clean copper (111) surface, (cyclopentadienyl)tris(dimethylamido)hafnium adsorbed on a full inhibitor layer of (dimethylamino)dimethyl(octyl)silane (bound by SiMe2(nOct)(NMe2) → SiC12H28N* + ½ H2; 1.3 per nm²), A = 1.48 nm², P = 10 Pa; transition-state theory on r2SCAN+rVV10 (remark: not checked against measurements; with estimated vibrations); log10 of the equilibrium fractional coverage by the intact molecule, ignoring reactions (250 °C): -8.7
amorphous Si2N2O with 1.7 NH2, 3.4 OH and 3.4 NH per nm², bis(cyclopentadienyl)ruthenium adsorbed, 1.18 nm² cell, gas at 10 Pa; transition-state theory on rev-vdW-DF2//r2SCAN+rVV10 (remark: not checked against measurements; one patch of a glass that a learned potential made; the slab has a lower form); log10 of the equilibrium fractional coverage by the intact molecule, ignoring reactions (250 °C): -6.9
bare amorphous Al2O3, bis(ethylcyclopentadienyl)ruthenium adsorbed on a full inhibitor layer of aniline (bound by aniline → C6H6N* + H*; 2.7 per nm²), less one molecule per cell,, 1.11 nm² cell, gas at 10 Pa; transition-state theory on ωB97M-V//r2SCAN+rVV10 (remark: not checked against measurements; crowded by its periodic images; one patch of a glass that a learned potential made; with estimated vibrations); log10 of the equilibrium fractional coverage by the intact molecule, ignoring reactions (250 °C): -0.6
clean (100) surface of TiN, Mo(CO)6 adsorbed on a full inhibitor layer of trichloro(propyl)silane (bound by Si(nPr)Cl3 → SiC3H7Cl2* + Cl*; 1.7 per nm²), A = 1.78 nm², P = 10 Pa; transition-state theory on rev-vdW-DF2//r2SCAN+rVV10 (remark: not checked against measurements; with estimated vibrations); log10 of the equilibrium fractional coverage by the intact molecule, ignoring reactions (250 °C): -6.7
clean ruthenium (0001) surface, bis(ethylcyclopentadienyl)ruthenium adsorbed on a full inhibitor layer of butyltrihydroxysilane (bound by Si(nBu)(OH)3 → SiC4H11O3* + ½ H2; 5.1 per nm²), A = 1.57 nm², P = 10 Pa; transition-state theory on rev-vdW-DF2//r2SCAN+rVV10 (remark: not checked against measurements; with estimated vibrations); log10 of the equilibrium fractional coverage by the intact molecule, ignoring reactions (250 °C): -9.4
OH-terminated hexagonal La₂O₃(0001) at a coverage of 10.0 OH nm⁻², MoF6 adsorbed, A = 1.20 nm², P = 10 Pa; transition-state theory on rev-vdW-DF2//r2SCAN+rVV10 (remark: not checked against measurements; includes a surface proton's move; the slab has a lower form; the surface has many forms, and lower ones may exist); log10 of the equilibrium fractional coverage by the intact molecule, ignoring reactions (250 °C): 0.0
amorphous SiO2 with 4.1 OH per nm², (1,3-cyclohexadiene)(methylcyclopentadienyl)iridium adsorbed on a full inhibitor layer of (dimethylamino)trimethylsilane (bound by SiMe3(NMe2) + H* → SiC3H9* + C2H7N; 2.8 per nm²), 1.45 nm² cell, gas at 10 Pa; transition-state theory on HSE06-D3(BJ)//r2SCAN+rVV10 (remark: not checked against measurements; one patch of a glass that a learned potential made; the slab has a lower form; with estimated vibrations); log10 of the equilibrium fractional coverage by the intact molecule, ignoring reactions (250 °C): -8.7
clean molybdenum (110) surface, H2 adsorbed on a full inhibitor layer of trimethoxy(propyl)silane (bound by Si(nPr)(OMe)3 → SiC5H13O2* + CH2O* + ½ H2; 2.0 per nm²), A = 1.54 nm², P = 10 Pa; transition-state theory on r2SCAN+rVV10 (remark: this method missed its lab check on layers' densities and losses); log10 of the equilibrium fractional coverage by the intact molecule, ignoring reactions (250 °C): -6.5